Interstitial Sr in Sr2ZrO4 (Pbam) (in the growth that favours it most) was studied in r²SCAN with HSE06 band edges (remark: further charges may be stable), where its formation energy with Fermi level at valence band top (charge +1) equals -0.34 eV.

Sn_Bi in Bi2O21S6 (P-1) (2i site at (0.09, 0.09, 0.27), under the growth conditions most favorable for the defect) was studied in r²SCAN+rVV10 with HSE06 band edges, where its formation energy with Fermi level at valence band top (charge +1) equals -1.03 eV.